crystal, case, theory, remark, result
"substrate-free ZrO2 film 8 cation layers thick, cut parallel to the (101) plane of the tetragonal P42/nmc crystal", "indexed with a = 3.6 Å, b = 3.6 Å, c = 5.2 Å, slab cell relaxed in plane, per-area values normalized to the as-cut area, no adsorbates", r²SCAN+rVV10, not checked against measurements; the k-mesh can miss a band edge, two-surface average ionization energy (IE) 7.32 eV; average electron affinity (EA) of the top and bottom surfaces 3.05 eV; computed energy band gap (counting any surface states) 4.26 eV
bare β-Si3N4(10-10), "Cl atom (in Cl2Hf; bonded to Hf, and to Si of the surface) of reacted HfCl4 (split into Cl2Hf (on N and Si) and 2 × Cl (on Si)), coverage 0.76 per nm²", HSE06 ΔSCF on r²SCAN+rVV10 geometries, not checked against measurements; other products may be lower, Cl 2p3/2 BE shift (reference: Cl attached to Hf in HfCl4 vapor) 0.35 eV